DFT results

Crystal	Space group	System	Theory	Remark	Highest stable charge [e]
Ga3AlP4	P-43m	Mn on Ga's site, an ordered alloy	HSE06	a charge may not be stable; this method missed its lab check	1